## Ni [Fm-3m, no. 225], (7 -1 1) surface plane, miscut from (100), without reconstruction
LDA on rescaled PBEsol geometries results
remark: not checked against measurements
surface energy per unit area: 3.0 J/m^2

## In₀.₅Ga₀.₅P(001)-(2×2):H, reaction Zn(C2H5)2(g) + H* → ZnC2H5* + C2H6(g) (exchange with a surface group; the molecule's C atom bonds to the surface group's H atom, and the rest of the molecule stays on the surface) at a surface P atom, each dimer capped by a single H, 1.28 nm² supercell
rev-vdW-DF2//r2SCAN+rVV10 results
remark: not checked against measurements; one random arrangement of the alloy
activation energy from the adsorbed state: 0.75 eV
ETS relative to the separated reactants: 0.12 eV
reverse barrier height measured from the adsorbed product state: 1.43 eV
effective barrier with desorption included (largest climb from any state to a later one along the reaction path): 0.75 eV

## C-type Y₂O₃, (N_O + N_O) complex, charge +3, spin 1/2, about C1 symmetry, nucleus: Y with 5 O at 2.13 to 2.29 Å and 1 N at 2.58 Å, 2.58 Å from the atom with the most spin
r2SCAN on HSE06 geometries results
remark: the isotropic part lacks core polarization
isotropic part of the ⁸⁹Y hyperfine tensor: -10.3 MHz
⁸⁹Y uniaxial hyperfine constant (A∥ − a_iso)/2: -1.68 MHz

## β-Ga₂O₃, (Hf_Ga + Zn_Ga) complex, charge +1, spin 1/2, on the Ga site with 4 O at a mean 1.84 Å and the Ga site with 6 O at a mean 2.00 Å, about C1 symmetry, nucleus: Zn with 4 O at 1.90 to 1.98 Å, part of the defect, 1.98 Å from the atom with the most spin
DD-PBE0 on HSE06 geometries results
zinc-67 nuclear quadrupole coupling constant (NQCC): 21.5 MHz
site spin magnetisation (Voronoi-cell integration): 0.003 electrons